First-principles data

AcTaO₄ (space group C2/c, no. 15) / HSE06 / calculated energy gap: 5.9 eV